According to HSE06, In₂Al₂Sb₃As (R3m, rhombohedral) (remark: doubtful: it includes the strain energy of another functional's geometry) has an energy of formation of -0.29 eV per atom. At the r2SCAN+D4 level, CuBiS₂ (R-3m, rhombohedral) shows an energy of formation of -0.30 eV per atom. In the lab, CuBiS2 (Pnma) shows a formation enthalpy of -138.2 kJ/mol (298 K, EMF).